First-principles data

With r2SCAN+rVV10, we obtain for one N2 molecule in hydrogenated amorphous carbon (a-C:H) with 36% H (modelled as C96H54) (remark: not checked against measurements; the glass is a bond-switching model; for the intact gas, which may also react with the glass) a solution energy at the lowest site (from the free gas, negative if bound, median over 5 cells) of -0.30 eV and a solution energy at the lowest site with zero-point energy (from the free gas, negative if bound, median over 5 cells) of -0.28 eV.

With HSE06 (relaxed in HSE06), we obtain for the O-site F dopant in a-InGaZnO$_4$ (3 K/ps quench) (at an O site originally bonded to Ga at 1.84 Å, In at 2.06 Å, In at 2.12 Å, Fermi level at the conduction band minimum, against ½F2 and ½O2) (remark: a learned potential made the glass; not checked against measurements; one site in one model) a formation energy (charge +1) of -0.55 eV and a formation energy (charge -1) of 1.00 eV.

With GGA-PBEsol, we obtain for Pca2₁ Hf$_{0.5}$Zr$_{0.5}$O$_2$ with 6.25% Gd on cation sites and 3.12% F on anion sites (stress-free, one quasi-random Hf15Zr15Gd2O62F2 cell) (remark: not checked against measurements) a lattice constant a of 5.265 Å, a lattice constant b of 5.057 Å and a lattice constant c of 5.086 Å.

Calculations on a vacancy–Sn defect pair (V$_\text{In}$–Sn$_\text{In}$) in cubic indium oxide (charge -1, spin 1/2, on the In site with 6 O at a mean 2.18 Å and the In site with 6 O at a mean 2.19 Å, about C1 symmetry, nucleus: In with 6 O at 2.11 to 2.24 Å, 2.23 Å from the atom with the most spin) with HSE06 (remark: this charge is never the stable one) yield a quadrupole coupling eQVzz/h of ¹¹⁵In of 157 MHz, a field-gradient asymmetry η of 0.53, a net spin on the atom (in its Voronoi cell) of -0.006 electrons, a net s spin on the atom (in its PAW sphere) of -0.006 electrons, a net p spin on the atom (in its PAW sphere) of -0.005 electrons and a net d spin on the atom (in its PAW sphere) of 0.002 electrons.

Calculations on initially bare rutile-phase TiO$_2$(110) with O replaced by Cl (2 Cl per O) at an areal density of 7.8 O nm⁻² (1.15 nm² cell) with HSE06//r2SCAN+rVV10 (remark: a rebuilt layer, which a real surface needn't reach; sensitive to the slab's thickness) yield a highest occupied level of the slab's upper half (relative to vacuum) of -8.69 eV and a lowest unoccupied level of the slab's upper half (relative to vacuum) of -5.95 eV.

With binary-encounter-Bethe (BEB) theory on Hartree-Fock orbitals with an ωB97M-V threshold, we obtain for gaseous SnS2 (name: tin disulfide) (remark: not checked against measurements) a total electron-impact ionization cross section at 70 eV of 11.2 Å², a total electron-impact ionization cross section at 100 eV of 10.3 Å², a total electron-impact ionization cross section at 200 eV of 7.46 Å², a total electron-impact ionization cross section at 500 eV of 4.08 Å² and a total electron-impact ionization cross section at 1000 eV of 2.40 Å².

With r²SCAN, we obtain for an O atom (bonded to 1 In and 2 Ga; 3.36 Å from the defect) at interstitial H (charge -1; as a hydroxyl; nearest metals Zn at 2.5 Å, In at 2.7 Å, Ga at 2.8 Å, In at 2.8 Å and In at 3.0 Å) in amorphous mixed oxide of indium, gallium and zinc in the atomic proportions 1:3:2 (remark: such values missed their lab check; a learned potential made the glass; metals trap two of the electrons, and in HSE06 such forms are almost never as stable as charge +1; includes a lasting rearrangement of the glass) a quadrupole coupling C_Q of ¹⁷O of 4.47 MHz and a field-gradient asymmetry η of 0.27.

Calculations on post-perovskite NaIrO$_3$ (r2SCAN structure, axes a < c < b) with HSE06 + Boltzmann transport with a constant mean free path (remark: not checked against measurements) yield a transverse orbital magnetoresistance Δρ/ρ (averaged over three axes, with field times mean free path at 100 T nm) of 1.3 %, a transverse orbital magnetoresistance Δρ/ρ (averaged over three axes, with field times mean free path at 1000 T nm) of 28 %, a longitudinal orbital magnetoresistance Δρ/ρ (averaged over three axes, with field times mean free path at 100 T nm) of 0.50 % and a longitudinal orbital magnetoresistance Δρ/ρ (averaged over three axes, with field times mean free path at 1000 T nm) of 13 %.

With ωB97M(2)//PBE0-D3(BJ), we obtain for the gas-phase reaction GaF3 + NH3 → GaF2(NH2) + HF (remark: not checked against measurements) a reaction enthalpy at 298 K of 19.2 kJ/mol.

With LAK on r2SCAN geometries, we obtain for an O atom (bonded to 1 In, 1 Ga and 1 Zn; 3.93 Å from the defect) at interstitial H (charge +1; as a hydroxyl; nearest metals Zn at 2.4 Å, Ga at 2.5 Å, Zn at 2.6 Å, Zn at 2.8 Å and Zn at 2.9 Å) in amorphous mixed oxide of indium, gallium and zinc in the atomic proportions 1:3:6 (remark: such values missed their lab check; a learned potential made the glass; the sign means little, as η is near 1) a quadrupole coupling C_Q of ¹⁷O of 4.56 MHz.

With PBE0-D3(BJ)//ωB97X-D3(BJ), we obtain for the gas-phase dissociative electron attachment e⁻ + InMe2(NH3) → InMe(NH3)⁻ (as loosely held pieces) + CH3 (remark: not checked against measurements) a thermochemical threshold energy at 0 K of 1.24 eV.

Calculations on Zr-site Ir in amorphous Ni$_{50}$Zr$_{50}$ (mean over sites) with r²SCAN (remark: this method missed its lab check; a learned potential made the glass; some hops differ from the host atom's; only 1 site gave a value; sites were chosen for an easy hop of the host's atom) yield an activation energy of the vacancy hop relative to Zr's own (barrier difference less binding) of 0.87 eV.